First-principles data

Neutral fluorine in an interstitial position in monoclinic ordered Mg0.5Zn0.5O in P2/m, no. 10 (32 atoms per supercell, pure elements as reference) was studied in r2SCAN+D4, where its formation enthalpy equals 2.49 eV.
Within v2-sregTM, a (001)-oriented slab of AgHf (~13 Å thick, outermost Hf replaced by Ta) is found to have an electronic density of states near the Fermi level (within about 0.2 eV) of 0.824 states/eV per atom.
a (0001)-oriented hexagonal Mg3BN3 surface in P6_3/m, no. 176 (slab thickness = 4.5 Å) was studied in PBEsol+D3(BJ) (remark: doubtful: it includes the strain energy of another functional's geometry), where its surface formation energy equals 1.30 J/m^2.
a (0 1 0)-oriented orthorhombic Sn2AgAu3 surface in Cmcm, no. 63 (slab thickness = 7.6 Å) was studied in HSE06 (remark: doubtful: it includes the strain energy of another functional's geometry), where its surface formation energy equals 0.66 J/m^2.